Calculated properties

SnInSe3 (P-31m) / r²SCAN+rVV10 / E_exf: 15.4 meV/Å² / energy cost per atom of exfoliating a layer: 61 meV atom⁻¹ / exfoliation energy E_exf referenced to a more stable stacking sequence: 18.7 meV/Å²
(001)-oriented yttrium palladium borocarbide surface (I4/mmm), YC-terminated, with B beneath / r2SCAN / work function φ: 3.10 eV
La3Mg2Au3Sn (Amm2), (011) surface, ending in half a plane of La over Au / r2SCAN / work function φ: 3.07 eV
Y4CS2 (Cmmm), (010) surface, ending in half a plane of Y2C over Y / r2SCAN / outward shift δz of outer Y atoms with respect to mid-slab: -0.10 angstrom / outward shift δz of outer C atoms with respect to mid-slab: -0.24 angstrom
(102)-oriented NiCu4Si2S7 surface (P1), terminated by 1.5 Cu (out of Cu4NiSi2), with 7 S beneath / r2SCAN / work function φ: 5.42 eV
AgTaO3 (R-3c) / r2SCAN / theoretical band gap: 2.31 eV
(010)-oriented gold sesquioxide surface (Fdd2), O-terminated, with Au beneath / r2SCAN / surface energy γ: 1.44 J/m^2
LaIn0.75Sc0.25O3 (Pnma), random alloy / HSE06 / theoretical band gap: 4.93 eV